[RPBE on rescaled rev-vdW-DF2 geometries] inward diffusion of N at the Al-terminated Al3Ti(110) surface, the most weakly bound atom of an adsorbed layer of 5.7 N atoms/nm² (4 per cell), with the others left on the surface, from its most stable site on the surface to that up to 2.15 Å deep (remark: not checked against measurements): overall barrier height excluding zero-point energy = 0.40 eV
[ωB97M-V/SMD//B3LYP-D4] aqueous HF + H₃O⁺ attack breaking the Si-O bond of Si(CH₂OH)(OH)₂-OSiH₃ (cluster model of a low-k dielectric film or a silane monolayer), 3 further explicit waters, etchant at 1 mol/L, its parts already together, associative path (remark: this method missed its lab check): Gibbs free energy of association of the separated reactants into the reactant complex at 25 °C = 11.7 kJ/mol, G(TS1) − G(separated reactants) for Si–F bond formation with H transfer at 25 °C = 47.3 kJ/mol, relative free energy ΔG of the adduct IM1 at 25 °C (separated reactants taken as zero) = 40.6 kJ/mol, ΔG of the second intermediate vs. separated reactants (adduct, 25 °C) = 24.0 kJ/mol, Gibbs energy ΔG of the post-reactive complex relative to the reactants at infinite separation (25 °C) = 8.8 kJ/mol
[PBEsol on HSE06 geometries] zincblende GaAs, Si replacing As paired with an As vacancy, charge -1, spin 1/2, about C1 symmetry, nucleus: As with 4 Ga at 2.44 to 2.48 Å, 2.48 Å from the atom with the most spin (remark: this charge is never the stable one; the isotropic part lacks core polarization; in a test radical the isotropic part was over 25% off the all-electron value): isotropic part of the ⁷⁵As hyperfine interaction = 105 MHz, b(⁷⁵As) (anisotropic hf term, A∥ = a + 2b) = 15.9 MHz
[r2SCAN meta-GGA] zincblende Si₀.₅Ge₀.₅ (space group F4̄3m), B replacing Ge paired with a Si vacancy, an ordered alloy, charge -1, C3v symmetry, local vibrational mode: the highest of 3, 2-fold degenerate (remark: the ground state's spin is unsure; a nearby empty level may soften the modes too much; another spin is lower in r2SCAN): wave number within the harmonic approximation = 682 cm-1, ω_harm (64-site cell, 1 k-point) = 686 cm-1, harmonic vibrational frequency with the defect's ¹¹B replaced by ¹⁰B = 709 cm-1
[r²SCAN molecular dynamics] initially bare amorphous HfO2, then modified (O replaced by 2 Cl: 5.0 per nm²), recoil ejection of HfCl4 from the surface, kick along the outward normal to the group HfCl4 as a whole with ligands that it shared with its neighbours, which has 1 Hf-O, 1 Hf-Cl and 1 Cl-Hf bonds to the surface and whose Hf lies 1.94 Å below the highest atom, 1.19 nm² cell at 0 K, one trajectory after a recoil of 2.581 eV (remark: may be off, as the trajectory didn't conserve energy well; a learned potential made the glass): maximum restoring force on HfCl₄ = 2.28 eV/Å, Δz(HfCl₄) at peak force = 0.38 Å, ejection angle from the surface normal as the HfCl₄ clears the surface = 30 °, E_trans,∥(HfCl₄) on clearing the surface = 0.12 eV, internal kinetic energy of HfCl₄ at the moment of escape = 0.36 eV, total kinetic energy of the slab atoms at the moment the HfCl₄ comes clear = 0.26 eV
[RPBE] C diffusion along the Σ5(310)[001] STGB in fcc Au (remark: the same calculation in r2SCAN missed its lab check): total activation energy for diffusion along [001] = 0.56 eV, total activation energy for diffusion along [13̄0] = 0.63 eV, activation energy difference relative to bulk diffusion, along the easiest direction = 0.07 eV, ΔQ + E_seg for the direction of lowest activation energy, with ΔQ = Qgb − Q_bulk = -0.70 eV
[r²SCAN ΔSCF on r²SCAN+rVV10 geometries] SiO₂ (amorphous, Si-CH₃ coverage 4.1 nm⁻²), O atom (bonded to H, and to Si of the surface) of intact adsorbed OH, coverage 0.69 per nm² (remark: not checked against measurements; one small patch, and a learned potential made the glass; at best metastable, as a reacted form is lower; a bond of the surface opens): O 1s XPS peak shift in binding energy, referenced to O with 2 bonded H neighbours in H₂O vapour = -2.51 eV, O 1s BE shift, initial-state part (reference: O bonded to 2 H in gas-phase H₂O) = -0.43 eV, final-state contribution to the O 1s core-level shift relative to O bonded to 2 H in gas-phase H₂O = -2.08 eV
[DFT (PBEsol)] GaSb (space group F4̄3m), under a constant hydrostatic pressure of 8 GPa, in shear on (111) along [11-2], other stresses relaxed, stress and strain counted from the hydrostatic state: true (Cauchy) shear stress when sheared by 1.4% = 0.36 GPa, true (Cauchy) shear stress when sheared by 3.5% = 0.86 GPa, true (Cauchy) shear stress when sheared by 7% = 1.56 GPa, true (Cauchy) shear stress when sheared by 10.5% = 2.05 GPa, true (Cauchy) shear stress when sheared by 14% = 2.32 GPa, true (Cauchy) shear stress when sheared by 17.5% = 2.34 GPa
[r2SCAN meta-GGA] amorphous phase of In-Ga-Zn-O with 1:1:2 cation stoichiometry, Zn atom (with a share of the trapped electrons; neighbours O at 1.96, 2.03 and 2.06 Å; nearest metal Zn at 2.50 Å; 1.63 Å from the defect) at an O vacancy (charge 0; the missing O was bonded to 1 In and 2 Zn; nearest metals Zn at 1.6 Å, Zn at 1.6 Å, In at 2.1 Å, Zn at 2.8 Å and In at 3.0 Å) (remark: a learned potential made the glass): ns(defect) − ns(no defect) within the same atom's sphere = 0.05
[PBEsol on r²SCAN geometries] TiC (space group Fm-3m), Hf on Ti's site (remark: not checked against measurements): heat of solution of hafnium (references: bulk Hf and bulk Ti) = 0.32 eV
[optB88-vdW on rev-vdW-DF2 geometries] bare Mo(110) substrate, ordered monolayer of the carboxylic acid C8H8O2 (R-COOH → RCOO* + ½ H2, R = benzyl), 4.77 molecules per nm², 2 per cell (remark: this kind of calculation missed its lab check; such changes were mostly too negative; noisy by about 0.05 eV; a carboxylate has bent over, and binds through its carbon too): work function change upon coating = -0.65 eV
[HSE06 hybrid DFT] oxygen vacancy close to the interface between amorphous SiO₂ and (2̄01) β-Ga₂O₃, 5.7 Å into the amorphous SiO2 from interface 1, at a site bonded to 2 Si (remark: one site in one model; a metastable level; this method missed its lab check): ε(+1/0) above the β-Ga₂O₃ valence band maximum = 0.86 eV, transition level below conduction band of β-Ga2O3 (+1/0) = 3.33 eV, Fermi level above the amorphous SiO₂ VBM at which charge states +1 and 0 have equal formation energy = 1.55 eV, trap level (+1/0) below EC of a-SiO₂ = 5.92 eV
[B3LYP-D4/C-PCM with no outer waters] [Rh(CH₃N₅)(OH)(H₂O)₄]²⁺ in aqueous solution, octahedral, singlet, ligand bound by 1 ring N, protonated at ring N; ligand, in any protonation state: 5-aminotetrazolate: highest vibrational wavenumber in the harmonic approximation = 3773 cm-1
[PW6B95-D3(BJ)//ωB97X-D3(BJ)] reactant complex of the gas-phase ligand exchange Ni(EtCp)2 + AlCl3 → Ni(EtCp)Cl + Al(EtCp)Cl2, triplet (remark: not checked against measurements): 298 K enthalpy referenced to the isolated reactants = -89.9 kJ/mol
[PBEsol ΔSCF on r²SCAN+rVV10 geometries] hydroxyl-covered hexagonal La₂O₃(0001) bearing 10.0 OH groups per square nanometer, O atom (in C5H7O2; bonded to C, and to La of the surface) of reacted acetylacetone (enol) (split into C5H7O2 (on La) and H (on O)), coverage 0.83 per nm² (remark: its lab check passed, but had no case like this; one of several forms of this termination; the surface is metastable, as it has a lower form; the substrate's O line converged slowly; other products may be lower; a little less sure, as it converged slowly): EB(O 1s) − EB(substrate O 1s) = 2.79 eV
[transition-state theory with Eckart tunneling on r²SCAN-D4//ωB97X-D3(BJ)] gas-phase reaction WBr₃F₂ + HF → WBr₂F₃ + HBr (remark: the same calculation in ωB97M-V missed its lab check on rates; overstated, as the saddle lies below the reactants; strong spin-orbit coupling is left out): log10 k at 100 °C (high-pressure limit, k in cm³ molecule⁻¹ s⁻¹) = -9.8, log10 k at 200 °C (high-pressure limit, k in cm³ molecule⁻¹ s⁻¹) = -10.4, log10 k at 300 °C (high-pressure limit, k in cm³ molecule⁻¹ s⁻¹) = -10.9, log10 k at 400 °C (high-pressure limit, k in cm³ molecule⁻¹ s⁻¹) = -11.2